## TiIr2In (space group No. 139)
MS-PBEl results
density of states within about 0.4 eV of the Fermi level: 0.292 states/eV per atom